formula  space group  functional  result  observed
Y2GeMoO8  I-4  r2SCAN + spin-orbit coupling  band gap E_g including spin-orbit coupling (r2SCAN) 2.80 eV  -
Co4SbAs3  Pm  r2SCAN meta-GGA  EFG V_zz (Sb) 12.2 ×10²¹ V/m²; electric field gradient asymmetry η at the antimony nucleus 0.54; Sb NQCC (absolute value) 160 MHz; Sb NQR frequency ν_NQR (highest line) 45.8 MHz  -
C5H13NO  P21/c  r2SCAN+rVV10  distance to the convex hull 62 meV/atom; cohesive energy per atom 4.13 eV per atom; density ρ 1.16 g cm⁻³  -
InCu5Pd6  Cmmm  r2SCAN meta-GGA  bulk elastic modulus 167 GPa  -
cristobalite silica  P41212  r2SCAN meta-GGA  bulk elastic modulus 15 GPa  bulk modulus = 16.4 GPa (α-cristobalite, 298 K, adiabatic)
AlCrTa6  Pm-3  r2SCAN meta-GGA  average Bader volume per Ta atom 18.2 Å3; average Bader volume per Cr atom 14.5 Å3; average Bader volume per Al atom 14.0 Å3  -
AgPtBa6  P-31c  r2SCAN meta-GGA  atomic volume 53.1 Å³/atom  -
Sn5Mn2Yb4  C2/m  r2SCAN meta-GGA  Yb 5d electron count per atom (filled states) 1.8; DOS-weighted average of E − E_F over occupied Yb 5d states -3.29 eV; Yb 4f electron count per atom (filled states) 13.8; DOS-weighted average of E − E_F over occupied Yb 4f states -0.29 eV; Mn 3d electron count per atom (filled states) 5.5; DOS-weighted average of E − E_F over occupied Mn 3d states -3.52 eV  -
AgMg2Ca  P4/nmm  r2SCAN meta-GGA  EFG V_zz (Ca) 1.56 ×10²¹ V/m²; electric field gradient asymmetry η at the calcium nucleus 0.00; Ca NQCC (absolute value) 1.54 MHz; Ca NQR frequency ν_NQR (highest line) 0.330 MHz; EFG V_zz (Ag) -5.63 ×10²¹ V/m²; electric field gradient asymmetry η at the silver nucleus 0.00  -
C7H7IO  Pca21  r2SCAN+rVV10  n-type DOS effective mass 4.8 mₑ; effective density of states at the conduction band edge at 300 K 2.6e+20 cm⁻³; energy distance from the lowest conduction band to the next 0.00 eV; hole effective mass m_p* 4.2 mₑ; hole density-of-states effective mass 6.5 mₑ; valence-band effective DOS at 300 K 4.2e+20 cm⁻³  -
Ca3Ge  Cmcm  r2SCAN meta-GGA  ΔH_f -0.46 eV per atom  -
Cr2CoSe4  Fd-3m  r2SCAN meta-GGA  average Bader volume per Co atom 14.6 Å3; average Bader volume per Cr atom 10.6 Å3; average Bader volume per Se atom 26.8 Å3  -
A7 phosphorus  R-3m  r2SCAN+rVV10  CIE L* 82; CIE a* 0.00; CIELAB b* 1; CIELAB chroma 1  -
TiGaI4  C2/m  HSE06 hybrid DFT  computed smallest valence-to-conduction band separation at the same k-point 1.07 eV; computed fundamental gap including spin–orbit effects 0.74 eV  -
TaU3Tl2O12  P-1  HSE06 hybrid DFT  max abs(m) in U atomic spheres 0.87 μ_B  -
Mg3Ca4  R-3  r2SCAN meta-GGA  average net Bader charge per Ca atom 1.15 e; average net Bader charge per Mg atom -1.53 e  -